OsRuB4(110) surface [Pmm2], 9.7 Å film / PBE / electronic DOS in a window of about ±0.2 eV centered on the Fermi energy: 0.312 states/eV per atom
ordered NiGe0.5Si0.5 [Pmm2] / LDA / lowest optical phonon frequency at Γ (imaginary shown as negative): 143.8 cm⁻¹
reidite (ZrSiO4) [I41/a], (001) facet, 8.0 Å film / RPBE / VBM depth below vacuum: 7.25 eV
O3-NaCoO2, neutral Co vacancy defect, 28-atom cell / PBEsol / average displacement of first-nearest-neighbor atoms away from the defect site: 0.214 angstrom / displacement d_max of the most displaced host atom: 0.228 angstrom
B20 CoGe [P213], (001) surface, 9.3 Å film / PBE / surface formation energy: 1.29 J/m^2
PdNi5 [C2/m], (100) surface, 15.1 Å film / PBEsol / vacuum work function: 4.73 eV
ordered GaSb0.5P0.5 [P-4m2] / SCAN / mixing energy relative to GaSb and GaP in the F-43m structure: 80.68 meV atom⁻¹
Au, (111)-oriented slab, about 12 Å thick, with Ni for the outermost Au / WC / electronic DOS in a window of about ±0.2 eV centered on the Fermi energy: 1.535 states/eV per atom / spin polarization around the Fermi energy: -77.31 % / largest on-site spin moment: 0.708 μB
LiCl [Immm], Se replacing Cl, under +1.6% of biaxial strain in the (110) plane, 1 in 16 / revPBE / total magnetic moment per cell: 1 μB / largest on-site spin moment: 0.609 μB
AgCuAl [P3m1], (11-20) surface, 4.2 Å film / MACE-MPA-0 (machine-learned potential) / surface formation energy: 0.97 J/m^2
BAlN2, (11-20) film, about 9 Å thick (on the ordered crystal's own axes), with Sb for the outermost Al / PBE0@PBE / computed electronic band gap: 4.97 eV
YSc2InN4 [I-4m2], Ti replacing Sc (site 2 of 2), 25% Ti / PBE (remark: doubtful) / total magnetic moment per cell: 0.189 μB / largest on-site spin moment: 0.086 μB